Simulation summary

According to LDA, ScYCS (space group P63mc) has a formation energy of -1.42 eV per atom.
At the rVV10 level, Ge2As2Te5 (space group P-3m1) ((10-10) biaxial strain, ε = -0.8%) shows a volume of 28.7 Å³ per atom.
According to r2SCAN, Pt2B (space group Fm-3m) has a volume of 12.9 Å³ per atom.
At the rev-vdW-DF2 level, In6NP5 (space group P3m1) shows a calculated band gap of 0.00 eV.
At the HSE06 level, BaN2 (space group C2/c) shows a formation energy of -0.40 eV per atom. Experiment gives it a formation enthalpy of -41 kcal/mol, or -0.593 eV/atom (298 K).
According to mBEEF, Cu2Ti3 (space group I4/mmm) (with the lattice vectors of Zr3Cu2) has a density of states within about 0.2 eV of the Fermi level of 1.263 states/eV per atom.
According to r2SCAN, Zn2CdBeTe4 (space group R3m) has a lowest optical phonon at the zone centre (negative if imaginary) of 28.84 cm⁻¹, a mean electronic relative permittivity of 7.549 and a long-wavelength refractive index (mean over directions) of 2.748.
At the PET-OMat-S (machine-learned potential) level, Ga4Al2PSb5 (space group P3m1) shows a volume of 28.4 Å³ per atom.
According to r2SCAN-L, Zn3Hg3Se5Te (space group P3m1) has a formation energy of -0.41 eV per atom.
According to PET-OMat-S (machine-learned potential), SrPbSSe (space group P4/mmm) has a volume of 29.2 Å³ per atom.
At the optB88-vdW level, In2Al2PSb3 (space group P3m1) shows a volume of 30.5 Å³ per atom.
According to LDA, Ni3CoMn (space group Cm) has a magnetic moment of 1.14 μB per atom.
At the MS-B86bl level, CdCu3 (space group Pm-3m) shows a density of states within about 0.2 eV of the Fermi level of 0.285 states/eV per atom.
According to vdW-DF-C09, ZnMgO2 (space group P-4m2) ((001) biaxial strain, ε = -1%) has a volume of 12.0 Å³ per atom.
According to DD-r2SCANH, ZnCsSbBr5Cl (space group P1) has a calculated band gap of 4.91 eV.
At the r2SCAN level, AlBN2 (space group R3m) (at 4.5 GPa) (remark: doubtful) shows a lattice thermal conductivity along the c axis at 300 K of 43.68 W/(m K).
At the r2SCAN level, EuMn2P2 (space group P-3m1) (on the lattice of EuMn2As2) shows a magnetic moment of 3.30 μB per atom.
At the PET-MAD-S 1.6 (machine-learned potential) level, Zn6AuPdIr4 (space group I4/mmm) (+2% axial strain in the [001] direction) shows a volume of 14.0 Å³ per atom.
According to r2SCAN+D3(BJ), ZrMg6O8 (space group Fm-3m) has a formation energy of -3.04 eV per atom.
At the r2SCAN level, Rh2CoTi3 (space group P4/mmm) (remark: doubtful: the run may have ended in a false, metastable or unconverged electronic or spin state) shows a magnetic moment of 0.17 μB per atom.
According to r2SCAN, CaMgSe2 (space group C2/m) has a static dielectric constant of 9.4.
According to r2SCAN, VGeO4 (space group I-4) (-3% axial strain in the [001] direction) has a largest spin moment on one atom of 0.797 μB, an energy relative to the unstrained cell of 2.046 meV/atom and a uniaxial stress, positive in tension of -1.169 GPa.
According to AM05, BiRh2Nb2Sb (space group P-4m2) (remark: doubtful) has an energy of mixing from NbRhSb and NbRhBi in the F-43m structure of -2.094 meV/atom.
According to r2SCAN, CuLi4Si (space group P4/mmm) (with the lattice vectors of Au4CuSi) has a calculated band gap of 0.00 eV.
According to SevenNet-l3i5+D3(BJ) (machine-learned potential), GaInS2 (space group R3m) has a volume of 24.0 Å³ per atom.
According to r2SCAN, AlGa2ScN4 (space group P-42m) ((100) biaxial strain, ε = -2.4%) has a volume of 11.7 Å³ per atom.
At the LDA level, TaTe2H (space group R3m) shows a bulk modulus of 47 GPa.
According to MACE-MPA-0 (machine-learned potential), IrNaSSe (space group R3m) has a lowest optical phonon at the zone centre (negative if imaginary) of -61.23 cm⁻¹.
At the PBEsol level, ZnLiZrSc (space group P4mm) shows an elastic constant C13 of 48.97 GPa, an elastic constant C33 of 53.59 GPa, an elastic constant C44 of 35.05 GPa, a Drude plasma energy (mean over directions) of 2.218 eV, a Drude plasma energy (in the basal plane) of 2.054 eV and a Drude plasma energy (along c) of 2.513 eV.
At the r2SCAN level, ZnMgSeS (space group P1) ((001) biaxial strain, ε = -2.4%) shows a static dielectric constant of 9.0.
At the SevenNet-l3i5 (machine-learned potential) level, Ga3Y6Mg2Si (space group I4mm) shows a lowest optical phonon at the zone centre (negative if imaginary) of 65.49 cm⁻¹.
At the LDA level, cotunnite-type BaH2 shows a calculated smallest direct gap of 3.037 eV.